Simulation summary

DFT-PBE predicts that Sc2Ti2O7 in C2/m (biaxially strained by -0.75% in the (010) plane) (remark: doubtful) has a hole mass (harmonic mean over directions) of 1.321 m_e.

WC predicts that Zn2CrGe2 in Imm2 has a density of states within about 0.2 eV of the Fermi level of 0.380 states/eV per atom, a spin polarisation near the Fermi level of -21.07 % and a largest spin moment on one atom of 1.965 μB.

MACE-MPA-0 (machine-learned potential) predicts that InScO3 in R-3 has a shear modulus (Hill average) of 70.43 GPa, a Young's modulus (Hill average) of 184.5 GPa, an elastic constant C11 of 273.5 GPa, an elastic constant C12 of 134.7 GPa, an elastic constant C13 of 104.6 GPa and an elastic constant C33 of 232.8 GPa.

DFT-PBE gives a sheet of Ge2CrMoTe6 a largest spin moment on one atom of 2.922 μB.

PET-OMAD-S (machine-learned potential) predicts that Ga3N2P in P3m1 has a volume of 13.9 Å³ per atom.

RPBE gives Ca3AsSb in Pmm2 (remark: doubtful) a hole mass (harmonic mean over directions) of 0.723 m_e.

DFT-PBE predicts that Y6V6P17 in Fmm2 has a formation energy of -0.61 eV per atom.

DFT-PBEsol gives Ga2AlP3 in P3m1 a volume of 20.2 Å³ per atom.

PET-OMat-S (machine-learned potential) gives GaAl2P2Sb in P3m1 a volume of 23.7 Å³ per atom.

DFT-r2SCAN predicts that InAl2GaAs3Sb in P1 (P1 ordered phase, 54% dissimilar pairs) has an energy relative to the Cm order with 54% unlike pairs of -5.364 meV/atom.

GFN1-xTB (tight binding) predicts that ordered Sn0.375Si0.625 in R3m (remark: without LO-TO splitting) has a highest zone-center phonon of 492 cm⁻¹.

DFT-PBE gives FeNiB2 in Imma a density of states within about 0.2 eV of the Fermi level of 0.407 states/eV per atom, a spin polarisation near the Fermi level of -38.50 % and a largest spin moment on one atom of 0.839 μB.